DFT results

Q: What does HSE06 ΔSCF on r²SCAN+rVV10 geometries give for a Cl atom (in Cl2Hf; bonded to Hf; one of 2 alike) of reacted HfCl4 (split into Cl2Hf (on Si) and 2 × Cl (on Si)) on bare (100)-oriented silicon surface with asymmetric dimers in a primitive (2×2) pattern (at a coverage of 0.85/nm²) (remark: not checked against measurements; other products may be lower)?
A: The Cl 2p3/2 core-level shift with respect to Hf-bound Cl in gaseous HfCl₄ is -2.06 eV.

Q: What does PBEsol ΔSCF on r²SCAN+rVV10 geometries give for a Cl atom (bonded to Ti of the surface; one of 2 alike) of reacted SiH2Cl2 (split into SiH2 (on Si and Ti) and 2 × Cl (on Ti)) on bare (001) surface of C54-TiSi₂ (at a coverage of 0.64/nm²) (remark: not checked against measurements; the thin slab distorts; the surface is metastable, as it has a lower form; other products may be lower)?
A: The chemical shift of the chlorine 2p3/2 binding energy relative to chlorine bonded to silicon in SiH₂Cl₂ vapour, corrected by adding the work function of the adsorbate-free surface is -4.55 eV.

Task: estimate the PBEsol ΔSCF on r²SCAN+rVV10 geometries result for a Cl atom (bonded to Zn of the surface) of reacted SiMe3Cl (split into C3H9Si (on O) and Cl (on Zn)) on hydroxylated wz-ZnO(0001) (5.6 μ-OH nm⁻²) (at a coverage of 0.92/nm²) (remark: not checked against measurements; the slab has an unscreened polarization field; other products may be lower).
Answer: Cl 2p3/2 binding energy minus that of Cl bonded to Si in gaseous SiMe3Cl -3.69 eV

Task: estimate the r²SCAN ΔSCF on r²SCAN+rVV10 geometries result for a Cl atom (bonded to Si) of intact adsorbed Si(nPr)Cl3 on bare (0001)-oriented ruthenium surface (at a coverage of 0.99/nm²) (remark: not checked against measurements; at best metastable, as a reacted form is lower; the hole is probably overscreened in this small cell; a charge-transfer final state, so the main line may lie higher).
Answer: core-level Cl 2p3/2 binding-energy shift (relative to Cl bonded to Si in gaseous Si(nPr)Cl3, after adding the adsorbate-free surface's work function) -0.42 eV and final-state (screening) part of the Cl 2p3/2 shift (relative to Cl bonded to Si in gaseous Si(nPr)Cl3, after adding the adsorbate-free surface's work function) -1.74 eV

Q: What does r²SCAN ΔSCF on r²SCAN+rVV10 geometries give for a Cl atom (bonded to Sn of the surface) of the adsorbed product of the step HfCl4 → HfCl3* + Cl* on bare rutile SnO2(110) (coverage 0.78 per nm²) (remark: not checked against measurements; the product may have lower forms)?
A: The Cl 2p3/2 core-level shift with respect to Hf-bound Cl in gaseous HfCl₄ is -1.93 eV, the Cl 2p3/2 BE shift, initial-state part (reference: Cl bonded to Hf in gas-phase HfCl₄) is -0.66 eV and the electronic relaxation part of the chlorine 2p3/2 XPS shift, referenced to Cl attached to Hf in HfCl₄ vapour is -1.27 eV.

Task: estimate the r²SCAN ΔSCF on r²SCAN+rVV10 geometries result for a Cl atom (in Cl3Hf; bonded to Hf, and to Ge of the surface) of the adsorbed product of the step HfCl4 → HfCl3* + Cl* on bare (100)-oriented germanium surface with asymmetric dimers in a primitive (2×2) pattern (at a coverage of 0.78/nm²) (remark: not checked against measurements; the product may have lower forms).
Answer: Cl 2p3/2 core-level shift with respect to Hf-bound Cl in gaseous HfCl₄ -1.94 eV, Cl 2p3/2 BE shift, initial-state part (reference: Cl bonded to Hf in gas-phase HfCl₄) 0.41 eV and electronic relaxation part of the chlorine 2p3/2 XPS shift, referenced to Cl attached to Hf in HfCl₄ vapour -2.35 eV

Task: estimate the r²SCAN ΔSCF on r²SCAN+rVV10 geometries result for a Cl atom (in Cl3H2MoN; bonded to Mo; one of 2 alike) of the adsorbed product of the step O-MoCl4* + NH3 → O-MoCl3(NH2)* + HCl (earlier: MoCl5 binds at O-H and loses Cl as HCl) on α-cristobalite SiO₂(101) surface with 4.9 single silanol groups per nm² (at a coverage of 0.61/nm²) (remark: not checked against measurements; the product may have lower forms).
Answer: Cl 2p3/2 core-level shift with respect to H-bound Cl in gaseous HCl -2.28 eV, Cl 2p3/2 BE shift, initial-state part (reference: Cl bonded to H in gas-phase HCl) 0.20 eV and electronic relaxation part of the chlorine 2p3/2 XPS shift, referenced to Cl attached to H in HCl vapour -2.48 eV

Q: What does PBEsol ΔSCF on r²SCAN+rVV10 geometries give for a Cl atom (in Cl3Hf; bonded to Hf, and to Al of the surface) of the adsorbed product of the step O-H* + HfCl4 → O-HfCl3* + HCl on amorphous Al₂O₃ bearing 7.2 OH groups per square nanometer (at a coverage of 0.90/nm²) (remark: not checked against measurements; one small patch, and a learned potential made the glass; the surface is metastable, as it has a lower form; the product may have lower forms)?
A: The Cl 2p3/2 core-level shift with respect to Hf-bound Cl in gaseous HfCl₄ is -2.52 eV.

Task: estimate the HSE06 ΔSCF on r²SCAN+rVV10 geometries result for a Cl atom (in Cl2H3HfN2; bonded to Hf; accepting an H bond from N; one of 2 alike) of the adsorbed product of the step N-HfCl3* + N2H4 → N-HfCl2(NHNH2)* + HCl (earlier: HfCl4 binds at N-H and loses Cl as HCl) on (0001) face of beta-Si₃N₄ bearing 6.0 NH₂ and 6.0 NH species per square nanometre (at a coverage of 0.67/nm²) (remark: not checked against measurements; the product may have lower forms).
Answer: Cl 2p3/2 core-level shift with respect to Hf-bound Cl in gaseous HfCl₄ -4.13 eV

Q: What does RPBE ΔSCF on r²SCAN+rVV10 geometries give for a Cl atom (in BCl2; bonded to B) of reacted BCl3 (split into BCl2 (on Ir) and Cl (on Ir)) on bare (111)-oriented iridium surface (at a coverage of 0.98/nm²) (remark: not checked against measurements; other products may be lower)?
A: The chemical shift of the chlorine 2p3/2 binding energy relative to chlorine bonded to boron in BCl₃ vapour, corrected by adding the work function of the adsorbate-free surface is -2.22 eV.

Q: What does HSE06 ΔSCF on r²SCAN+rVV10 geometries give for a Cl atom (bonded to Zr; one of 4 alike) of intact adsorbed ZrCl4 on Si₀.₅Ge₀.₅(100)-(2×1) slab whose dimer atoms each carry one H (at a coverage of 0.82/nm²) (remark: not checked against measurements; one random arrangement of the alloy)?
A: The Cl 2p3/2 core-level shift with respect to Zr-bound Cl in gaseous ZrCl₄ is -1.80 eV.

Task: estimate the PBEsol ΔSCF on r²SCAN+rVV10 geometries result for a Cl atom (bonded to Al and 2 Ru of the surface) of reacted WOCl4 (split into Cl3OW (on Al and Ru) and Cl (on Al and Ru)) on bare RuAl(110) (coverage 1.00 per nm²) (remark: not checked against measurements; other products may be lower).
Answer: chemical shift of the chlorine 2p3/2 binding energy relative to chlorine bonded to tungsten in WOCl₄ vapour, corrected by adding the work function of the adsorbate-free surface -2.46 eV

Task: estimate the RPBE ΔSCF on r²SCAN+rVV10 geometries result for a Cl atom (bonded to 3 W of the surface; one of 3 alike) of reacted Si2Cl6 (split into ClSi (on W), Cl2Si (on W) and 3 × Cl (on W)) on bare (110)-oriented tungsten surface (at a coverage of 0.88/nm²) (remark: not checked against measurements; other products may be lower).
Answer: chemical shift of the chlorine 2p3/2 binding energy relative to chlorine bonded to silicon in Si₂Cl₆ vapour, corrected by adding the work function of the adsorbate-free surface -2.00 eV

Task: estimate the PBEsol ΔSCF on r²SCAN+rVV10 geometries result for a Cl atom (bonded to Ti of the surface; accepting an H bond from O; one of 2 alike) of reacted Cl2 (split into 2 × Cl (on Ti)) on O/TiN(111) (1 ML in bulk-continuation N sites, 1/3 of the O present as OH) (at a coverage of 1.08/nm²) (remark: not checked against measurements; an idealized termination; other products may be lower).
Answer: ΔBE(Cl 2p3/2) relative to Cl-bonded Cl in Cl₂ gas, after adding the adsorbate-free surface work function Φ -5.82 eV

Task: estimate the PBEsol ΔSCF on r²SCAN+rVV10 geometries result for a Cl atom (in ClH2Si; bonded to Si, and to Ga of the surface) of reacted SiH2Cl2 (split into ClH2Si (on Ga and N) and Cl (on Ga)) on clean GaN(101̄0) (at a coverage of 1.01/nm²) (remark: not checked against measurements; other products may be lower).
Answer: Cl 2p3/2 core-level shift with respect to Si-bound Cl in gaseous SiH₂Cl₂ -1.36 eV

Task: estimate the r²SCAN ΔSCF on r²SCAN+rVV10 geometries result for a Cl atom (bonded to Si and Co of the surface) of reacted SiH3Cl (split into SiH3 (on Co and Si) and Cl (on Co and Si)) on uncovered (111) face of CoSi₂ with a terminal silicon–cobalt–silicon trilayer (at a coverage of 0.91/nm²) (remark: not checked against measurements; other products may be lower).
Answer: chemical shift of the chlorine 2p3/2 binding energy relative to chlorine bonded to silicon in SiH₃Cl vapour, corrected by adding the work function of the adsorbate-free surface -2.17 eV, initial-state part of BE(Cl 2p3/2) + Φ(adsorbate-free surface) − BE(2p3/2 of Si-bonded Cl in SiH₃Cl gas) 1.22 eV and final-state contribution to the Cl 2p3/2 core-level shift relative to Cl bonded to Si in gas-phase SiH₃Cl, with the work function of the adsorbate-free surface added -3.39 eV

Task: estimate the PBEsol ΔSCF on r²SCAN+rVV10 geometries result for a Cl atom (in Cl4Ta; bonded to Ta) of reacted TaCl5 (split into Cl4Ta (on In and O) and Cl (on Ga)) on amorphous InGaZnO₄ bearing 6.9 OH groups per square nanometer (at a coverage of 0.86/nm²) (remark: not checked against measurements; one small patch, and a learned potential made the glass; the surface is metastable, as it has a lower form; other products may be lower).
Answer: Cl 2p3/2 binding energy shift relative to the average over inequivalent Cl atoms bonded to Ta in gas-phase TaCl₅ -3.00 eV

Task: estimate the PBEsol ΔSCF on r²SCAN+rVV10 geometries result for a Cl atom (in Cl3Hf; bonded to Hf; Cl-Hf 2.34 Å) of the adsorbed product of the step O-H* + HfCl4 → O-HfCl3* + HCl on hydroxylated anatase TiO₂(001) surface (4.7 terminal OH/nm²) (at a coverage of 0.78/nm²) (remark: not checked against measurements; the real surface's full reconstruction is left out; the product may have lower forms).
Answer: Cl 2p3/2 core-level shift with respect to Hf-bound Cl in gaseous HfCl₄ -1.59 eV

Q: What does PBEsol ΔSCF on r²SCAN+rVV10 geometries give for a Cl atom (bonded to Al, and to Rh of the surface) of intact adsorbed AlMe2Cl on bare Rh(111) (coverage 1.01 per nm²) (remark: not checked against measurements; partly dissociated, with a bond stretched by over 18%; at best metastable, as a reacted form is lower)?
A: The core-level Cl 2p3/2 binding-energy shift (relative to Cl bonded to Al in gaseous AlMe2Cl, after adding the adsorbate-free surface's work function) is -1.56 eV.

Task: estimate the r²SCAN ΔSCF on r²SCAN+rVV10 geometries result for a Cl atom (bonded to Al) of intact adsorbed AlCl3 on NiSi(010) (clean surface, Pnma indexing, b = shortest axis) (at a coverage of 0.89/nm²) (remark: not checked against measurements; the thin slab distorts; the surface is metastable, as it has a lower form; a charge-transfer final state, so the main line may lie higher).
Answer: chemical shift of the chlorine 2p3/2 binding energy relative to chlorine bonded to aluminum in AlCl₃ vapour, corrected by adding the work function of the adsorbate-free surface -2.79 eV and final-state contribution to the Cl 2p3/2 core-level shift relative to Cl bonded to Al in gas-phase AlCl₃, with the work function of the adsorbate-free surface added -1.81 eV

Task: estimate the PBEsol ΔSCF on r²SCAN+rVV10 geometries result for a Cl atom (in ClMoO2; bonded to Mo) of the adsorbed product of the step O-H* + MoO2Cl2 → O-MoO2Cl* + HCl on OH-terminated m-HfO₂(1̄11) (terminal OH: 2.3 nm⁻², bridging OH: 2.3 nm⁻²) (at a coverage of 0.76/nm²) (remark: not checked against measurements; the product may have lower forms).
Answer: Cl 2p3/2 core-level shift with respect to Mo-bound Cl in gaseous MoO₂Cl₂ -2.18 eV

Task: estimate the HSE06 ΔSCF on r²SCAN+rVV10 geometries result for a Cl atom (in Cl3Si; bonded to Si) of the adsorbed product of the step O-H* + SiCl4 → O-SiCl3* + HCl on hydroxylated monoclinic ZrO₂(1̄11) surface (4.5 bridging OH/nm²) (at a coverage of 0.75/nm²) (remark: not checked against measurements; the product may have lower forms).
Answer: Cl 2p3/2 core-level shift with respect to Si-bound Cl in gaseous SiCl₄ -1.66 eV

Q: What does r²SCAN ΔSCF on r²SCAN+rVV10 geometries give for a Cl atom (bonded to Hf, and to In of the surface; one of 2 alike) of intact adsorbed HfCl4 on clean InP(110) (at a coverage of 0.68/nm²) (remark: not checked against measurements)?
A: The Cl 2p3/2 core-level shift with respect to Hf-bound Cl in gaseous HfCl₄ is -2.26 eV, the Cl 2p3/2 BE shift, initial-state part (reference: Cl bonded to Hf in gas-phase HfCl₄) is -0.42 eV and the electronic relaxation part of the chlorine 2p3/2 XPS shift, referenced to Cl attached to Hf in HfCl₄ vapour is -1.84 eV.

Q: What does RPBE ΔSCF on r²SCAN+rVV10 geometries give for a Cl atom (bonded to 3 Co of the surface; one of 3 alike) of reacted Si2Cl6 (split into Cl3Si2 (on Co) and 3 × Cl (on Co)) on bare (0001)-oriented cobalt surface (at a coverage of 1.19/nm²) (remark: not checked against measurements; other products may be lower)?
A: The chemical shift of the chlorine 2p3/2 binding energy relative to chlorine bonded to silicon in Si₂Cl₆ vapour, corrected by adding the work function of the adsorbate-free surface is -3.03 eV.

Task: estimate the RPBE ΔSCF on r²SCAN+rVV10 geometries result for a Cl atom (bonded to Al, and to Mo of the surface; one of 2 alike) of intact adsorbed AlCl3 on Mo(110) surface with a 1/2 ML (2×1) oxygen overlayer in threefold sites (at a coverage of 0.89/nm²) (remark: not checked against measurements; at best metastable, as a reacted form is lower).
Answer: chemical shift of the chlorine 2p3/2 binding energy relative to chlorine bonded to aluminum in AlCl₃ vapour, corrected by adding the work function of the adsorbate-free surface -2.24 eV

Q: What does r²SCAN ΔSCF on r²SCAN+rVV10 geometries give for a Cl atom (bonded to B, and to Al of the surface; one of 2 alike) of intact adsorbed BCl3 on bare (111)-oriented aluminum surface (at a coverage of 0.91/nm²) (remark: not checked against measurements)?
A: The chemical shift of the chlorine 2p3/2 binding energy relative to chlorine bonded to boron in BCl₃ vapour, corrected by adding the work function of the adsorbate-free surface is -3.40 eV, the initial-state part of BE(Cl 2p3/2) + Φ(adsorbate-free surface) − BE(2p3/2 of B-bonded Cl in BCl₃ gas) is -0.45 eV and the final-state contribution to the Cl 2p3/2 core-level shift relative to Cl bonded to B in gas-phase BCl₃, with the work function of the adsorbate-free surface added is -2.95 eV.